Computed values

- free-standing (100) slab of tetragonal (P42/nmc) ZrO2 with 8 cation layers, Miller indices referred to a 3.6 × 3.6 × 5.2 Å cell, 1 NH3 adsorbed per 37 Å² surface cell on each side: LDA on r2SCAN+rVV10 geometries (remark: not checked against measurements; it may have no barrier to the lower form; only metastable) E_surf (mean of both faces, relative to the crystal and free NH3 at 0 K) 1.08 J/m², E_rel w.r.t. monoclinic P21/c bulk and NH3(g) at 0 K 368.7 meV per cation